Simulation summary

Boltzmann equation in r2SCAN+U predicts that triclinic Gd$_{3}$CuO$_{6}$ in P$\bar{1}$, no. 2 (temperature: 300) has a mean width of the phonons, as a share of their frequency, at 300 K by the Boltzmann equation in r2SCAN+U of 2.52 % and a share of the lattice thermal conductivity that is tunnelling between modes at 300 K by the Boltzmann equation in r2SCAN+U of 12.19 %.